Computed values

Sb10Te3 [R-3m], +3% biaxial strain in the (0001) plane / DFT (PBEsol) / ε⊥ (normal to the (0001) plane): -3.167 %
Pb2Bi2Se5 [P-3m1], -2% biaxial strain in the (0001) plane / rev-vdW-DF2 / ε⊥ (normal to the (0001) plane): 2.218 %
W3NbS7Se [P3m1], +1% biaxial strain in the (0001) plane / r²SCAN+D3(BJ) / ε⊥ (normal to the (0001) plane): -0.336 %
LaY [P-6m2], +2.4% biaxial strain in the (0001) plane / DFT (PBEsol) / ε⊥ (normal to the (0001) plane): -1.502 %